Simulation summary

substitutional Nb on the Mo site in freestanding 2H-MoS2 monolayer was studied in HSE06 (remark: not checked against measurements), where its E_f (q = 0) relative to bcc Nb and bcc Mo equals -0.33 eV.
As on S's site in free-standing monolayer 2H-WS2 was studied in HSE06 (remark: a lower bound, as the guest's own compounds aren't counted; not checked against measurements), where its E^f[D^0] at the W-rich limit, with solid As as the As reservoir equals 1.04 eV and its E^f[D^0] at the S-rich limit, with solid As as the As reservoir equals 2.41 eV.
Within rev-vdW-DF2, an adatom of Li on free-standing monolayer 2H-WSe2 (remark: depends on the cell's size; a carrier spreads over the cell; not checked against measurements) is found to have an E_f(q = 0), μ_Li = μ(bcc Li) of 0.36 eV.